Calculated properties

Q: What does r²SCAN give for ScCuIn2 (space group I4/mmm, #139)?
A: The compression modulus is 81 GPa.

Task: estimate the Meep, on r2SCAN+rVV10 result for La3ZnO (space group Cmcm, #63).
Answer: polarization extinction ratio (PER) of the wire grid at 193 nm 11.3 dB and WGP transmittance at 193 nm 23 %

Task: estimate the r2SCAN+rVV10 result for Hf4ZnN2 (space group Cmcm, #63).
Answer: atomic volume 14.7 Å³/atom

Q: What does r2SCAN with independent particles and HSE06's gap, where absorption reaches 1 per μm give for potassium tantalate (space group Pm-3m, #221) (remark: by direct transitions alone, 0.66 eV above the indirect gap)?
A: The photon energy at which the absorption coefficient reaches 1 μm⁻¹ is 4.24 eV.